According to Boltzmann equation in r2SCAN, with Sb's mass set to 74.9, half-Heusler ZrIrSb (temperature: 300, mass of: Sb, mass: 74.9) has a relative coherence contribution to the lattice thermal conductivity at room temperature (BTE, r2SCAN, one element's mass changed) of 0.37 %, a r2SCAN BTE 4ph share of heat-carrying phonon scattering at room temperature with mass substitution on one element of 4.5 %, a Λ$_{50}$ at room temperature (phonon BTE, r2SCAN, mass of one element changed) of 45.9 nm, a κ$_L$ along a at room temperature (BTE, r2SCAN, one element's mass modified) of 21.33 W/(m·K), a b-axis lattice thermal conductivity at room temperature (BTE, r2SCAN) with the atomic mass of one element changed of 21.33 W/(m·K) and a c-axis lattice thermal conductivity at room temperature from the Boltzmann transport equation in r2SCAN with the atomic mass of one element altered of 21.33 W/(m·K). According to Boltzmann equation in r2SCAN, with Lu's mass set to 66, LuZn$_3$GaO$_6$ (R3m) (temperature: 300, mass of: Lu, mass: 66.0) has a relative coherence contribution to the lattice thermal conductivity at room temperature (BTE, r2SCAN, one element's mass changed) of 1.47 %, a r2SCAN BTE 4ph share of heat-carrying phonon scattering at room temperature with mass substitution on one element of 7.4 %, a Λ$_{50}$ at room temperature (phonon BTE, r2SCAN, mass of one element changed) of 75.3 nm, a κ$_L$ along a at room temperature (BTE, r2SCAN, one element's mass modified) of 22.61 W/(m·K), a b-axis lattice thermal conductivity at room temperature (BTE, r2SCAN) with the atomic mass of one element changed of 22.61 W/(m·K) and a c-axis lattice thermal conductivity at room temperature from the Boltzmann transport equation in r2SCAN with the atomic mass of one element altered of 9.75 W/(m·K). According to Boltzmann equation in r2SCAN+rVV10, with Ag's mass set to 63.5, AgZn2AlTe4 (I-42m) (temperature: 300, mass of: Ag, mass: 63.5) has a relative coherence contribution to the lattice thermal conductivity at room temperature (BTE, r2SCAN, one element's mass changed) of 1.55 %, a r2SCAN BTE 4ph share of heat-carrying phonon scattering at room temperature with mass substitution on one element of 23.6 %, a Λ$_{50}$ at room temperature (phonon BTE, r2SCAN, mass of one element changed) of 154.3 nm, a κ$_L$ along a at room temperature (BTE, r2SCAN, one element's mass modified) of 6.08 W/(m·K), a b-axis lattice thermal conductivity at room temperature (BTE, r2SCAN) with the atomic mass of one element changed of 6.08 W/(m·K) and a c-axis lattice thermal conductivity at room temperature from the Boltzmann transport equation in r2SCAN with the atomic mass of one element altered of 5.69 W/(m·K). According to Boltzmann equation in r2SCAN, with Zn's mass set to 24.3, ZnSb2O6 (P42/mnm) (temperature: 300, mass of: Zn, mass: 24.3) has a relative coherence contribution to the lattice thermal conductivity at room temperature (BTE, r2SCAN, one element's mass changed) of 1.64 %, a r2SCAN BTE 4ph share of heat-carrying phonon scattering at room temperature with mass substitution on one element of 3.8 %, a Λ$_{50}$ at room temperature (phonon BTE, r2SCAN, mass of one element changed) of 78.2 nm, a κ$_L$ along a at room temperature (BTE, r2SCAN, one element's mass modified) of 18.57 W/(m·K), a b-axis lattice thermal conductivity at room temperature (BTE, r2SCAN) with the atomic mass of one element changed of 18.57 W/(m·K) and a c-axis lattice thermal conductivity at room temperature from the Boltzmann transport equation in r2SCAN with the atomic mass of one element altered of 22.35 W/(m·K). At the Boltzmann equation in r2SCAN, with K's mass set to 7 level, K$_2$SiN$_2$ (Ibam) (temperature: 300, mass of: K, mass: 7.0) shows a relative coherence contribution to the lattice thermal conductivity at room temperature (BTE, r2SCAN, one element's mass changed) of 6.86 %, a r2SCAN BTE 4ph share of heat-carrying phonon scattering at room temperature with mass substitution on one element of 13.0 %, a Λ$_{50}$ at room temperature (phonon BTE, r2SCAN, mass of one element changed) of 13.5 nm, a κ$_L$ along a at room temperature (BTE, r2SCAN, one element's mass modified) of 2.50 W/(m·K), a b-axis lattice thermal conductivity at room temperature (BTE, r2SCAN) with the atomic mass of one element changed of 2.46 W/(m·K) and a c-axis lattice thermal conductivity at room temperature from the Boltzmann transport equation in r2SCAN with the atomic mass of one element altered of 17.07 W/(m·K). At the Boltzmann equation in r2SCAN, with Al's mass set to 9 level, MoSi2-type OsAl$_2$ (temperature: 300, mass of: Al, mass: 9.0) shows a relative coherence contribution to the lattice thermal conductivity at room temperature (BTE, r2SCAN, one element's mass changed) of 0.32 %, a r2SCAN BTE 4ph share of heat-carrying phonon scattering at room temperature with mass substitution on one element of 3.7 %, a Λ$_{50}$ at room temperature (phonon BTE, r2SCAN, mass of one element changed) of 134.2 nm, a κ$_L$ along a at room temperature (BTE, r2SCAN, one element's mass modified) of 39.49 W/(m·K), a b-axis lattice thermal conductivity at room temperature (BTE, r2SCAN) with the atomic mass of one element changed of 39.49 W/(m·K) and a c-axis lattice thermal conductivity at room temperature from the Boltzmann transport equation in r2SCAN with the atomic mass of one element altered of 32.93 W/(m·K). At the Boltzmann equation in r2SCAN, with Ga's mass set to 26 level, MgGa$_2$SiN$_4$ (I-42m) (temperature: 300, grain: 20, mass of: Ga, mass: 26.0) shows a relative coherence contribution to the lattice thermal conductivity at room temperature (BTE, r2SCAN, one element's mass changed) of 0.23 %, a r2SCAN BTE 4ph share of heat-carrying phonon scattering at room temperature with mass substitution on one element of 2.0 %, a Λ$_{50}$ at room temperature (phonon BTE, r2SCAN, mass of one element changed) of 193.6 nm, a κ$_L$ along a at room temperature (BTE, r2SCAN, one element's mass modified) of 113.56 W/(m·K), a b-axis lattice thermal conductivity at room temperature (BTE, r2SCAN) with the atomic mass of one element changed of 113.56 W/(m·K) and a c-axis lattice thermal conductivity at room temperature from the Boltzmann transport equation in r2SCAN with the atomic mass of one element altered of 108.61 W/(m·K). At the Boltzmann equation in r2SCAN, with Al's mass set to 65.4 level, Al$_2$Ge$_2$O$_7$ (C2/c) (temperature: 300, mass of: Al, mass: 65.4) shows a relative coherence contribution to the lattice thermal conductivity at room temperature (BTE, r2SCAN, one element's mass changed) of 3.88 %, a r2SCAN BTE 4ph share of heat-carrying phonon scattering at room temperature with mass substitution on one element of 9.3 %, a Λ$_{50}$ at room temperature (phonon BTE, r2SCAN, mass of one element changed) of 105.7 nm, a κ$_L$ along a at room temperature (BTE, r2SCAN, one element's mass modified) of 11.36 W/(m·K), a b-axis lattice thermal conductivity at room temperature (BTE, r2SCAN) with the atomic mass of one element changed of 12.20 W/(m·K) and a c-axis lattice thermal conductivity at room temperature from the Boltzmann transport equation in r2SCAN with the atomic mass of one element altered of 11.52 W/(m·K). According to Boltzmann equation in r2SCAN+rVV10, with Cu's mass set to 107.9, CuBe$_2$AlTe$_4$ (I-42m) (temperature: 300, mass of: Cu, mass: 107.9) has a relative coherence contribution to the lattice thermal conductivity at room temperature (BTE, r2SCAN, one element's mass changed) of 0.46 %, a r2SCAN BTE 4ph share of heat-carrying phonon scattering at room temperature with mass substitution on one element of 10.1 %, a Λ$_{50}$ at room temperature (phonon BTE, r2SCAN, mass of one element changed) of 204.7 nm, a κ$_L$ along a at room temperature (BTE, r2SCAN, one element's mass modified) of 13.67 W/(m·K), a b-axis lattice thermal conductivity at room temperature (BTE, r2SCAN) with the atomic mass of one element changed of 13.67 W/(m·K) and a c-axis lattice thermal conductivity at room temperature from the Boltzmann transport equation in r2SCAN with the atomic mass of one element altered of 12.08 W/(m·K). According to Boltzmann equation in r2SCAN, with O's mass set to 115, InO (I4/mmm) (temperature: 300, mass of: O, mass: 115.0) has a relative coherence contribution to the lattice thermal conductivity at room temperature (BTE, r2SCAN, one element's mass changed) of 1.20 %, a r2SCAN BTE 4ph share of heat-carrying phonon scattering at room temperature with mass substitution on one element of 7.8 %, a Λ$_{50}$ at room temperature (phonon BTE, r2SCAN, mass of one element changed) of 100.1 nm, a κ$_L$ along a at room temperature (BTE, r2SCAN, one element's mass modified) of 18.96 W/(m·K), a b-axis lattice thermal conductivity at room temperature (BTE, r2SCAN) with the atomic mass of one element changed of 18.96 W/(m·K) and a c-axis lattice thermal conductivity at room temperature from the Boltzmann transport equation in r2SCAN with the atomic mass of one element altered of 12.85 W/(m·K). According to Boltzmann equation in r2SCAN, with P's mass set to 74.9, CdGeAsP (I212121) (temperature: 300, mass of: P, mass: 74.9) has a relative coherence contribution to the lattice thermal conductivity at room temperature (BTE, r2SCAN, one element's mass changed) of 1.17 %, a r2SCAN BTE 4ph share of heat-carrying phonon scattering at room temperature with mass substitution on one element of 11.7 %, a Λ$_{50}$ at room temperature (phonon BTE, r2SCAN, mass of one element changed) of 272.8 nm, a κ$_L$ along a at room temperature (BTE, r2SCAN, one element's mass modified) of 8.14 W/(m·K), a b-axis lattice thermal conductivity at room temperature (BTE, r2SCAN) with the atomic mass of one element changed of 8.35 W/(m·K) and a c-axis lattice thermal conductivity at room temperature from the Boltzmann transport equation in r2SCAN with the atomic mass of one element altered of 8.30 W/(m·K). At the Boltzmann equation in r2SCAN+rVV10, with Cd's mass set to 200.6 level, Cd2ZnSe2S (Cmc21) (temperature: 300, mass of: Cd, mass: 200.6) shows a relative coherence contribution to the lattice thermal conductivity at room temperature (BTE, r2SCAN, one element's mass changed) of 1.47 %, a r2SCAN BTE 4ph share of heat-carrying phonon scattering at room temperature with mass substitution on one element of 26.2 %, a Λ$_{50}$ at room temperature (phonon BTE, r2SCAN, mass of one element changed) of 182.3 nm, a κ$_L$ along a at room temperature (BTE, r2SCAN, one element's mass modified) of 3.64 W/(m·K), a b-axis lattice thermal conductivity at room temperature (BTE, r2SCAN) with the atomic mass of one element changed of 4.09 W/(m·K) and a c-axis lattice thermal conductivity at room temperature from the Boltzmann transport equation in r2SCAN with the atomic mass of one element altered of 4.33 W/(m·K). At the Boltzmann equation in r2SCAN+rVV10, with Bi's mass set to 121.8 level, Al$_2$BiAs (I-42d) (temperature: 300, mass of: Bi, mass: 121.8) shows a relative coherence contribution to the lattice thermal conductivity at room temperature (BTE, r2SCAN, one element's mass changed) of 0.48 %, a r2SCAN BTE 4ph share of heat-carrying phonon scattering at room temperature with mass substitution on one element of 14.8 %, a Λ$_{50}$ at room temperature (phonon BTE, r2SCAN, mass of one element changed) of 348.7 nm, a κ$_L$ along a at room temperature (BTE, r2SCAN, one element's mass modified) of 29.04 W/(m·K), a b-axis lattice thermal conductivity at room temperature (BTE, r2SCAN) with the atomic mass of one element changed of 29.04 W/(m·K) and a c-axis lattice thermal conductivity at room temperature from the Boltzmann transport equation in r2SCAN with the atomic mass of one element altered of 25.38 W/(m·K). At the Boltzmann equation in r2SCAN+rVV10, with Hg's mass set to 107.9 level, AgHg$_2$GaTe$_4$ (I-42m) (temperature: 300, mass of: Hg, mass: 107.9) shows a relative coherence contribution to the lattice thermal conductivity at room temperature (BTE, r2SCAN, one element's mass changed) of 16.30 %, a r2SCAN BTE 4ph share of heat-carrying phonon scattering at room temperature with mass substitution on one element of 37.7 %, a Λ$_{50}$ at room temperature (phonon BTE, r2SCAN, mass of one element changed) of 10.8 nm, a κ$_L$ along a at room temperature (BTE, r2SCAN, one element's mass modified) of 0.74 W/(m·K), a b-axis lattice thermal conductivity at room temperature (BTE, r2SCAN) with the atomic mass of one element changed of 0.74 W/(m·K) and a c-axis lattice thermal conductivity at room temperature from the Boltzmann transport equation in r2SCAN with the atomic mass of one element altered of 0.64 W/(m·K). According to Boltzmann equation in r2SCAN, with Th's mass set to 40, ThB$_2$O$_5$ (C2/c) (temperature: 300, mass of: Th, mass: 40.0) has a relative coherence contribution to the lattice thermal conductivity at room temperature (BTE, r2SCAN, one element's mass changed) of 32.38 %, a r2SCAN BTE 4ph share of heat-carrying phonon scattering at room temperature with mass substitution on one element of 33.1 %, a Λ$_{50}$ at room temperature (phonon BTE, r2SCAN, mass of one element changed) of 9.9 nm, a κ$_L$ along a at room temperature (BTE, r2SCAN, one element's mass modified) of 2.97 W/(m·K), a b-axis lattice thermal conductivity at room temperature (BTE, r2SCAN) with the atomic mass of one element changed of 1.96 W/(m·K) and a c-axis lattice thermal conductivity at room temperature from the Boltzmann transport equation in r2SCAN with the atomic mass of one element altered of 2.26 W/(m·K). At the Boltzmann equation in r2SCAN, with Zn's mass set to 38 level, gahnite (ZnAl$_2$O$_4$) (temperature: 300, mass of: Zn, mass: 38.0) shows a relative coherence contribution to the lattice thermal conductivity at room temperature (BTE, r2SCAN, one element's mass changed) of 3.10 %, a r2SCAN BTE 4ph share of heat-carrying phonon scattering at room temperature with mass substitution on one element of 2.7 %, a Λ$_{50}$ at room temperature (phonon BTE, r2SCAN, mass of one element changed) of 116.3 nm, a κ$_L$ along a at room temperature (BTE, r2SCAN, one element's mass modified) of 34.58 W/(m·K), a b-axis lattice thermal conductivity at room temperature (BTE, r2SCAN) with the atomic mass of one element changed of 34.58 W/(m·K) and a c-axis lattice thermal conductivity at room temperature from the Boltzmann transport equation in r2SCAN with the atomic mass of one element altered of 34.58 W/(m·K). At the Boltzmann equation in r2SCAN, with Ho's mass set to 40.1 level, HoGaO$_3$ (Pnma) (temperature: 300, mass of: Ho, mass: 40.1) shows a relative coherence contribution to the lattice thermal conductivity at room temperature (BTE, r2SCAN, one element's mass changed) of 9.48 %, a r2SCAN BTE 4ph share of heat-carrying phonon scattering at room temperature with mass substitution on one element of 6.1 %, a Λ$_{50}$ at room temperature (phonon BTE, r2SCAN, mass of one element changed) of 32.1 nm, a κ$_L$ along a at room temperature (BTE, r2SCAN, one element's mass modified) of 7.52 W/(m·K), a b-axis lattice thermal conductivity at room temperature (BTE, r2SCAN) with the atomic mass of one element changed of 8.25 W/(m·K) and a c-axis lattice thermal conductivity at room temperature from the Boltzmann transport equation in r2SCAN with the atomic mass of one element altered of 8.11 W/(m·K). According to Boltzmann equation in r2SCAN, with Cd's mass set to 65.4, defect chalcopyrite CdGa$_2$Te$_4$ (I-4) (temperature: 300, grain: 20, mass of: Cd, mass: 65.4) has a relative coherence contribution to the lattice thermal conductivity at room temperature (BTE, r2SCAN, one element's mass changed) of 1.09 %, a r2SCAN BTE 4ph share of heat-carrying phonon scattering at room temperature with mass substitution on one element of 9.0 %, a Λ$_{50}$ at room temperature (phonon BTE, r2SCAN, mass of one element changed) of 96.6 nm, a κ$_L$ along a at room temperature (BTE, r2SCAN, one element's mass modified) of 3.77 W/(m·K), a b-axis lattice thermal conductivity at room temperature (BTE, r2SCAN) with the atomic mass of one element changed of 3.77 W/(m·K) and a c-axis lattice thermal conductivity at room temperature from the Boltzmann transport equation in r2SCAN with the atomic mass of one element altered of 4.81 W/(m·K). According to Boltzmann equation in r2SCAN, with Ag's mass set to 63.5, chalcopyrite AgAlTe$_2$ (temperature: 300, mass of: Ag, mass: 63.5) has a relative coherence contribution to the lattice thermal conductivity at room temperature (BTE, r2SCAN, one element's mass changed) of 3.71 %, a r2SCAN BTE 4ph share of heat-carrying phonon scattering at room temperature with mass substitution on one element of 27.1 %, a Λ$_{50}$ at room temperature (phonon BTE, r2SCAN, mass of one element changed) of 59.7 nm, a κ$_L$ along a at room temperature (BTE, r2SCAN, one element's mass modified) of 2.43 W/(m·K), a b-axis lattice thermal conductivity at room temperature (BTE, r2SCAN) with the atomic mass of one element changed of 2.43 W/(m·K) and a c-axis lattice thermal conductivity at room temperature from the Boltzmann transport equation in r2SCAN with the atomic mass of one element altered of 2.17 W/(m·K). According to Boltzmann equation in r2SCAN, with S's mass set to 79, La$_4$Se$_7$S (P1) (temperature: 300, mass of: S, mass: 79.0) has a relative coherence contribution to the lattice thermal conductivity at room temperature (BTE, r2SCAN, one element's mass changed) of 10.30 %, a r2SCAN BTE 4ph share of heat-carrying phonon scattering at room temperature with mass substitution on one element of 7.4 %, a Λ$_{50}$ at room temperature (phonon BTE, r2SCAN, mass of one element changed) of 15.8 nm, a κ$_L$ along a at room temperature (BTE, r2SCAN, one element's mass modified) of 1.92 W/(m·K), a b-axis lattice thermal conductivity at room temperature (BTE, r2SCAN) with the atomic mass of one element changed of 1.69 W/(m·K) and a c-axis lattice thermal conductivity at room temperature from the Boltzmann transport equation in r2SCAN with the atomic mass of one element altered of 1.90 W/(m·K). At the Boltzmann equation in r2SCAN, with H's mass set to 16 level, SrGaH5 (Pnma) (temperature: 300, mass of: H, mass: 16.0) shows a relative coherence contribution to the lattice thermal conductivity at room temperature (BTE, r2SCAN, one element's mass changed) of 37.00 %, a r2SCAN BTE 4ph share of heat-carrying phonon scattering at room temperature with mass substitution on one element of 34.0 %, a Λ$_{50}$ at room temperature (phonon BTE, r2SCAN, mass of one element changed) of 3.8 nm, a κ$_L$ along a at room temperature (BTE, r2SCAN, one element's mass modified) of 0.70 W/(m·K), a b-axis lattice thermal conductivity at room temperature (BTE, r2SCAN) with the atomic mass of one element changed of 0.96 W/(m·K) and a c-axis lattice thermal conductivity at room temperature from the Boltzmann transport equation in r2SCAN with the atomic mass of one element altered of 0.70 W/(m·K). At the Boltzmann equation in r2SCAN, with Zn's mass set to 9 level, ZnBe$_3$Te$_4$ (I-42m) (temperature: 300, mass of: Zn, mass: 9.0) shows a relative coherence contribution to the lattice thermal conductivity at room temperature (BTE, r2SCAN, one element's mass changed) of 0.38 %, a r2SCAN BTE 4ph share of heat-carrying phonon scattering at room temperature with mass substitution on one element of 9.5 %, a Λ$_{50}$ at room temperature (phonon BTE, r2SCAN, mass of one element changed) of 137.5 nm, a κ$_L$ along a at room temperature (BTE, r2SCAN, one element's mass modified) of 41.48 W/(m·K), a b-axis lattice thermal conductivity at room temperature (BTE, r2SCAN) with the atomic mass of one element changed of 41.48 W/(m·K) and a c-axis lattice thermal conductivity at room temperature from the Boltzmann transport equation in r2SCAN with the atomic mass of one element altered of 38.32 W/(m·K). According to Boltzmann equation in r2SCAN, with Al's mass set to 58, Al$_4$CO$_4$ (Cmc2$_1$) (temperature: 300, mass of: Al, mass: 58.0) has a relative coherence contribution to the lattice thermal conductivity at room temperature (BTE, r2SCAN, one element's mass changed) of 1.00 %, a r2SCAN BTE 4ph share of heat-carrying phonon scattering at room temperature with mass substitution on one element of 3.0 %, a Λ$_{50}$ at room temperature (phonon BTE, r2SCAN, mass of one element changed) of 204.0 nm, a κ$_L$ along a at room temperature (BTE, r2SCAN, one element's mass modified) of 46.84 W/(m·K), a b-axis lattice thermal conductivity at room temperature (BTE, r2SCAN) with the atomic mass of one element changed of 29.28 W/(m·K) and a c-axis lattice thermal conductivity at room temperature from the Boltzmann transport equation in r2SCAN with the atomic mass of one element altered of 37.42 W/(m·K). At the Boltzmann equation in r2SCAN, with S's mass set to 195 level, PtS (P42/mmc) (temperature: 300, mass of: S, mass: 195.0) shows a relative coherence contribution to the lattice thermal conductivity at room temperature (BTE, r2SCAN, one element's mass changed) of 0.16 %, a r2SCAN BTE 4ph share of heat-carrying phonon scattering at room temperature with mass substitution on one element of 5.2 %, a Λ$_{50}$ at room temperature (phonon BTE, r2SCAN, mass of one element changed) of 112.0 nm, a κ$_L$ along a at room temperature (BTE, r2SCAN, one element's mass modified) of 33.67 W/(m·K), a b-axis lattice thermal conductivity at room temperature (BTE, r2SCAN) with the atomic mass of one element changed of 33.67 W/(m·K) and a c-axis lattice thermal conductivity at room temperature from the Boltzmann transport equation in r2SCAN with the atomic mass of one element altered of 29.23 W/(m·K). According to Boltzmann equation in r2SCAN, with Rb's mass set to 10, RbCu$_2$TaTe$_4$ (Ama2) (temperature: 300, mass of: Rb, mass: 10.0) has a relative coherence contribution to the lattice thermal conductivity at room temperature (BTE, r2SCAN, one element's mass changed) of 13.92 %, a r2SCAN BTE 4ph share of heat-carrying phonon scattering at room temperature with mass substitution on one element of 28.5 %, a Λ$_{50}$ at room temperature (phonon BTE, r2SCAN, mass of one element changed) of 10.8 nm, a κ$_L$ along a at room temperature (BTE, r2SCAN, one element's mass modified) of 0.50 W/(m·K), a b-axis lattice thermal conductivity at room temperature (BTE, r2SCAN) with the atomic mass of one element changed of 0.20 W/(m·K) and a c-axis lattice thermal conductivity at room temperature from the Boltzmann transport equation in r2SCAN with the atomic mass of one element altered of 0.86 W/(m·K). At the Boltzmann equation in r2SCAN, with Cd's mass set to 65.4 level, Cd2Sn2AsP3 (C2) (temperature: 300, mass of: Cd, mass: 65.4) shows a relative coherence contribution to the lattice thermal conductivity at room temperature (BTE, r2SCAN, one element's mass changed) of 0.49 %, a r2SCAN BTE 4ph share of heat-carrying phonon scattering at room temperature with mass substitution on one element of 14.3 %, a Λ$_{50}$ at room temperature (phonon BTE, r2SCAN, mass of one element changed) of 363.2 nm, a κ$_L$ along a at room temperature (BTE, r2SCAN, one element's mass modified) of 16.00 W/(m·K), a b-axis lattice thermal conductivity at room temperature (BTE, r2SCAN) with the atomic mass of one element changed of 14.19 W/(m·K) and a c-axis lattice thermal conductivity at room temperature from the Boltzmann transport equation in r2SCAN with the atomic mass of one element altered of 15.86 W/(m·K). At the Boltzmann equation in r2SCAN, with Na's mass set to 6.9 level, scheelite-type NaSmMo$_2$O$_8$ (I-4) (temperature: 300, mass of: Na, mass: 6.9) shows a relative coherence contribution to the lattice thermal conductivity at room temperature (BTE, r2SCAN, one element's mass changed) of 10.97 %, a r2SCAN BTE 4ph share of heat-carrying phonon scattering at room temperature with mass substitution on one element of 5.6 %, a Λ$_{50}$ at room temperature (phonon BTE, r2SCAN, mass of one element changed) of 19.2 nm, a κ$_L$ along a at room temperature (BTE, r2SCAN, one element's mass modified) of 3.17 W/(m·K), a b-axis lattice thermal conductivity at room temperature (BTE, r2SCAN) with the atomic mass of one element changed of 3.17 W/(m·K) and a c-axis lattice thermal conductivity at room temperature from the Boltzmann transport equation in r2SCAN with the atomic mass of one element altered of 2.59 W/(m·K). At the Boltzmann equation in r2SCAN, with Mg's mass set to 65.4 level, Mg$_4$ZnSe$_5$ (R3m) (temperature: 300, mass of: Mg, mass: 65.4) shows a relative coherence contribution to the lattice thermal conductivity at room temperature (BTE, r2SCAN, one element's mass changed) of 1.48 %, a r2SCAN BTE 4ph share of heat-carrying phonon scattering at room temperature with mass substitution on one element of 13.7 %, a Λ$_{50}$ at room temperature (phonon BTE, r2SCAN, mass of one element changed) of 61.9 nm, a κ$_L$ along a at room temperature (BTE, r2SCAN, one element's mass modified) of 12.94 W/(m·K), a b-axis lattice thermal conductivity at room temperature (BTE, r2SCAN) with the atomic mass of one element changed of 12.94 W/(m·K) and a c-axis lattice thermal conductivity at room temperature from the Boltzmann transport equation in r2SCAN with the atomic mass of one element altered of 10.30 W/(m·K). At the Boltzmann equation in r2SCAN, with Ge's mass set to 118.7 level, Zn$_2$Ge$_3$O$_8$ (C2/m) (temperature: 300, mass of: Ge, mass: 118.7) shows a relative coherence contribution to the lattice thermal conductivity at room temperature (BTE, r2SCAN, one element's mass changed) of 2.22 %, a r2SCAN BTE 4ph share of heat-carrying phonon scattering at room temperature with mass substitution on one element of 4.5 %, a Λ$_{50}$ at room temperature (phonon BTE, r2SCAN, mass of one element changed) of 104.7 nm, a κ$_L$ along a at room temperature (BTE, r2SCAN, one element's mass modified) of 11.88 W/(m·K), a b-axis lattice thermal conductivity at room temperature (BTE, r2SCAN) with the atomic mass of one element changed of 14.45 W/(m·K) and a c-axis lattice thermal conductivity at room temperature from the Boltzmann transport equation in r2SCAN with the atomic mass of one element altered of 16.86 W/(m·K). According to Boltzmann equation in r2SCAN, with S's mass set to 79, TlLaS$_2$ (R-3m) (temperature: 300, mass of: S, mass: 79.0) has a relative coherence contribution to the lattice thermal conductivity at room temperature (BTE, r2SCAN, one element's mass changed) of 7.27 %, a r2SCAN BTE 4ph share of heat-carrying phonon scattering at room temperature with mass substitution on one element of 25.3 %, a Λ$_{50}$ at room temperature (phonon BTE, r2SCAN, mass of one element changed) of 4.1 nm, a κ$_L$ along a at room temperature (BTE, r2SCAN, one element's mass modified) of 1.38 W/(m·K), a b-axis lattice thermal conductivity at room temperature (BTE, r2SCAN) with the atomic mass of one element changed of 1.38 W/(m·K) and a c-axis lattice thermal conductivity at room temperature from the Boltzmann transport equation in r2SCAN with the atomic mass of one element altered of 0.71 W/(m·K). At the Boltzmann equation in r2SCAN+rVV10, with S's mass set to 79 level, Bi$_4$In$_2$S$_9$ (P-3c1) (temperature: 300, mass of: S, mass: 79.0) shows a relative coherence contribution to the lattice thermal conductivity at room temperature (BTE, r2SCAN, one element's mass changed) of 39.17 %, a r2SCAN BTE 4ph share of heat-carrying phonon scattering at room temperature with mass substitution on one element of 7.3 %, a Λ$_{50}$ at room temperature (phonon BTE, r2SCAN, mass of one element changed) of 17.5 nm, a κ$_L$ along a at room temperature (BTE, r2SCAN, one element's mass modified) of 0.98 W/(m·K), a b-axis lattice thermal conductivity at room temperature (BTE, r2SCAN) with the atomic mass of one element changed of 0.98 W/(m·K) and a c-axis lattice thermal conductivity at room temperature from the Boltzmann transport equation in r2SCAN with the atomic mass of one element altered of 1.09 W/(m·K). At the Boltzmann equation in r2SCAN, with Pr's mass set to 87.6 level, orthorhombic PrScO$_3$ (temperature: 300, mass of: Pr, mass: 87.6) shows a relative coherence contribution to the lattice thermal conductivity at room temperature (BTE, r2SCAN, one element's mass changed) of 8.23 %, a r2SCAN BTE 4ph share of heat-carrying phonon scattering at room temperature with mass substitution on one element of 8.1 %, a Λ$_{50}$ at room temperature (phonon BTE, r2SCAN, mass of one element changed) of 50.5 nm, a κ$_L$ along a at room temperature (BTE, r2SCAN, one element's mass modified) of 5.15 W/(m·K), a b-axis lattice thermal conductivity at room temperature (BTE, r2SCAN) with the atomic mass of one element changed of 5.81 W/(m·K) and a c-axis lattice thermal conductivity at room temperature from the Boltzmann transport equation in r2SCAN with the atomic mass of one element altered of 5.80 W/(m·K).